At the PBE0-D3(BJ)//ωB97X-D3(BJ) level, the gas-phase dissociative electron attachment e⁻ + In(OH)3 → In(OH)2⁻ + OH (remark: not checked against measurements) shows a 0 K thermochemical limit for the reaction of 1.07 eV.